DFT results

Task: estimate the r2SCAN result for the (100) surface of MgAl2S4 (Fd-3m).
Answer: specific surface energy 0.52 J m⁻²

Q: What does r2SCAN give for a copper gallium diselenide(113) slab (No. 115)?
A: The specific surface energy is 0.48 J m⁻².

Q: What does r2SCAN give for a Co2NiZnGa2(10-13) slab (No. 164)?
A: The specific surface energy is 1.81 J m⁻².

Task: estimate the r2SCAN result for a Fe2Co4AlSi(112) slab (No. 123).
Answer: specific surface energy 2.53 J m⁻²

Q: What does r2SCAN give for a Co2TiIn(331) slab (No. 225)?
A: The specific surface energy is 2.24 J m⁻².

Q: What does r2SCAN give for a cubic niobium nitride(210) slab (remark: perhaps lowered by a distortion)?
A: The specific surface energy is 1.71 J m⁻².

Q: What does r2SCAN give for a SrCa2LaMnFeNb2O12(310) slab (No. 9) (remark: may be polar)?
A: The specific surface energy is 1.05 J m⁻².

Q: What does r2SCAN give for a NiPd2Ag(101) slab (No. 123)?
A: The specific surface energy is 1.50 J m⁻².

Task: estimate the r2SCAN result for a BaFe2Ge2(001) slab (No. 139).
Answer: specific surface energy 0.77 J m⁻²

Task: estimate the r2SCAN result for a Fe3Ni(10-13) slab (No. 194).
Answer: specific surface energy 2.35 J m⁻²

Q: What does r2SCAN give for a ZrNb3Cr2Mn6(11-1) slab (No. 8)?
A: The specific surface energy is 2.32 J m⁻².

Task: estimate the r²SCAN+U result for a La14Cr14O39(110) slab (No. 5).
Answer: specific surface energy 1.62 J m⁻²

Q: What does r2SCAN give for a MgPdW2O8(100) slab (No. 131)?
A: The specific surface energy is 0.54 J m⁻².

Task: estimate the r2SCAN result for a ScMnAu4(111) slab (No. 123).
Answer: specific surface energy 1.20 J m⁻²

Task: estimate the r2SCAN result for an ordered Hf0.25Zr0.75O2(102) slab (No. 2).
Answer: specific surface energy 1.48 J m⁻²

Q: What does r2SCAN give for a Ca6Ti5VN12(013) slab (No. 25)?
A: The specific surface energy is 1.34 J m⁻².

Task: estimate the r2SCAN result for an Y12MnCo4Pb(100) slab (No. 71).
Answer: specific surface energy 1.11 J m⁻²

Q: What does r²SCAN+rVV10 give for the (312) surface of CdIn2PbAs4 (I-42m)?
A: The specific surface energy is 0.74 J m⁻².

Q: What does r2SCAN give for a Cs4(CN)Cl3(111) slab (No. 39)?
A: The specific surface energy is 0.17 J m⁻².

Task: estimate the r2SCAN result for a Na2YbMgS3(100) slab (No. 62).
Answer: specific surface energy 0.69 J m⁻²

Task: estimate the r²SCAN+D4 result for a monoclinic arsenic triselenide(010) slab.
Answer: specific surface energy 0.15 J m⁻²

Task: estimate the r2SCAN result for a Re2FeB(10-13) slab (No. 194).
Answer: specific surface energy 2.11 J m⁻²

Q: What does r2SCAN give for the (310) surface of V3SnC (Pm-3m)?
A: The specific surface energy is 1.96 J m⁻².

Task: estimate the r²SCAN+rVV10 result for a lithium gallate(112) slab (No. 122).
Answer: specific surface energy 1.76 J m⁻²